Calculated properties

Within r²SCAN, Ca3Ni2Ga3 (Cmcm) is found to have a width of the hyperbolic range of photon energy of 0.00 eV, a chroma C* of 5, a lightness L* of 81, a redness a* of -1, a yellowness b* of 5 and a least plasma energy over polarisations of 1.54 eV. Within r²SCAN, Nb5BeZn2 (I4/mcm) is found to have a density of 7.87 g/cm³, an energy above competing phases of 50 meV/atom, a cohesive energy of 4.94 eV/atom and a states at Fermi level of 0.77 per eV per atom. Cu2O3 (R-3c) was studied in r²SCAN+U (remark: without scattering by spins), where its lattice thermal conductivity along a at 300 K by the Boltzmann equation in r2SCAN+U equals 30.66 W/(m K), its lattice thermal conductivity along b at 300 K by the Boltzmann equation in r2SCAN+U equals 30.66 W/(m K), its lattice thermal conductivity along c at 300 K by the Boltzmann equation in r2SCAN+U equals 35.28 W/(m K), its lattice thermal conductivity in its best direction at 300 K by the Boltzmann equation in r2SCAN+U equals 35.28 W/(m K) and its mean lattice thermal conductivity with one isotope of each element at 300 K by the Boltzmann equation in r2SCAN+U equals 32.75 W/(m K). CaMn4O5 (I4/m) was studied in r²SCAN+U, where its bulk modulus equals 149 GPa. Ge4Se (#71) was studied in r²SCAN, where its density equals 4.89 g/cm³, its energy above competing phases equals 26 meV/atom, its cohesive energy equals 3.68 eV/atom and its states at Fermi level equals 0.01 per eV per atom. Within PBEsol, YOs2Ge2 (#139) is found to have a bulk modulus of 165 GPa. CuHgZnBr5 (C222) was studied in r²SCAN+rVV10, where its density equals 5.36 g/cm³ and its cohesive energy equals 2.39 eV/atom. CaY2O4 (#227) was studied in a fit to the RPA's screening (on r²SCAN's bands), where its inverse range of the screening equals 1.37 Å⁻¹. Within HSE06, Cs2AgIn2GaTe6 (#15) is found to have a computed least direct gap of 1.97 eV. AgO (100) (#84) was studied in r²SCAN, where its surface energy equals 0.79 J/m². Li2VO3 (#12) was studied in r²SCANh, where its computed least direct gap equals 2.33 eV, its density equals 3.70 g/cm³ and its energy above competing phases equals 31 meV/atom. Cs2MgHfO4 (#82) was studied in PBE0 (remark: without LO-TO splitting), where its top optical phonon equals 799 cm⁻¹. K4In3AlP4 (Pm) was studied in r²SCAN, where its bulk modulus equals 31 GPa. Er2BiThO4 (#123) was studied in r²SCAN, from the optical spectrum, where its plasma energy of the free electrons equals 4.02 eV. Within r²SCAN, Hf2ZrN4 (Fd-3m) is found to have a computed least direct gap of 1.36 eV. Within r²SCAN, Mg13Cr3S16 (#204) is found to have a density of 2.95 g/cm³, an energy above competing phases of 14 meV/atom and a cohesive energy of 4.01 eV/atom. Cr3CN2 (#189) was studied in r²SCAN, where its computed band gap equals 0.00 eV. CdGa2GeAs4 (#17) was studied in Boltzmann equation in r²SCAN+rVV10, where its ratio of the best direction's lattice thermal conductivity to the worst's at 300 K by the Boltzmann equation in r2SCAN equals 1.18, its lattice thermal conductivity in its worst direction at 300 K by the Boltzmann equation in r2SCAN equals 8.50 W/(m K), its mean width of the phonons, as a share of their frequency, at 300 K by the Boltzmann equation in r2SCAN equals 0.85 % and its mean lattice thermal conductivity in r2SCAN with dispersion forces at 300 K equals 9.1 W/(m K). Cs3Al3OSe4S (#2) was studied in r²SCAN, where its electronic permittivity by r2SCAN equals 3.33. Cu2InGaO4 (11-20) (#164) was studied in r²SCAN, where its surface energy equals 0.86 J/m². Mg3IrPt2Bi3 (#156) was studied in r²SCAN+rVV10, where its shear modulus equals 33 GPa and its Young's modulus equals 90 GPa. Fe7Ga5Al19 (010) (#6) (no spin) was studied in r²SCAN (remark: perhaps lowered by a distortion), where its surface energy equals 1.52 J/m². ScRu4B4 (#142) was studied in r²SCAN, where its net moment equals 0.00 μB per atom. Cs2RbCa2Mo2O8(AsO4) (C2/c) (temperature: 300) was studied in Boltzmann equation in the hybrid HSE06, where its mean lattice thermal conductivity in HSE06 at 300 K equals 0.72 W/(m K), its lattice thermal conductivity in its worst direction at 300 K by the Boltzmann equation in HSE06 equals 0.58 W/(m K), its ratio of the best direction's lattice thermal conductivity to the worst's at 300 K by the Boltzmann equation in HSE06 equals 1.52, its mean width of the phonons, as a share of their frequency, at 300 K by the Boltzmann equation in HSE06 equals 5.56 % and its share of the lattice thermal conductivity that is tunnelling between modes at 300 K by the Boltzmann equation in HSE06 equals 48.64 %. ZrIBr (#58) (temperature: 300) was studied in Boltzmann equation in r²SCAN+rVV10, where its mean lattice thermal conductivity at 300 K by the Boltzmann equation in r2SCAN equals 8.15 W/(m K), its lattice thermal conductivity in its worst direction at 300 K by the Boltzmann equation in r2SCAN equals 1.00 W/(m K), its ratio of the best direction's lattice thermal conductivity to the worst's at 300 K by the Boltzmann equation in r2SCAN equals 13.02, its mean width of the phonons, as a share of their frequency, at 300 K by the Boltzmann equation in r2SCAN equals 0.73 % and its share of the lattice thermal conductivity that is tunnelling between modes at 300 K by the Boltzmann equation in r2SCAN equals 0.42 %. Ca2La(O2)2F3 (#63) was studied in HSE06, where its frequency of the strongest Raman line in HSE06 equals 944 cm⁻¹, its scattering efficiency of the strongest Raman line above 50 cm⁻¹ in HSE06 equals 37.1 10⁻⁹ per cm and steradian, its scattering efficiency of all the Raman lines above 50 cm⁻¹, longitudinal ones aside, in HSE06 equals 129.3 10⁻⁹ per cm and steradian, its share of the strongest Raman line in the spectrum's area, in HSE06 equals 29 % and its highest vibration at Γ, without the longitudinal shift, in HSE06 equals 948 cm⁻¹. MgHfIr2 (Fm-3m) was studied in Meep, on r²SCAN, where its wire-grid extinction ratio at 365 nm equals 21.5 dB and its wire-grid transmittance at 365 nm equals 67 %. SrBi4Ta2O11Te (#26) was studied in r²SCANh, where its volume equals 15.5 Å³ per atom. Sr2PtInGaAs3 (#156) was studied in r²SCAN, where its density equals 6.30 g/cm³, its energy above competing phases equals 70 meV/atom, its cohesive energy equals 3.79 eV/atom and its states at Fermi level equals 0.31 per eV per atom. Al2CrV3O12 (#12) was studied in r²SCAN+U, with HSE06's ε∞, where its highest vibration at Γ, with the longitudinal shift equals 1040 cm⁻¹ and its static birefringence equals 3.27. Within r²SCAN, ZrAsTe (#12) is found to have a density of 6.22 g/cm³, an energy above competing phases of 271 meV/atom, a cohesive energy of 4.36 eV/atom and a states at Fermi level of 0.68 per eV per atom. W5B4C (#115) was studied in r²SCAN, where its energy of formation equals -0.25 eV per atom.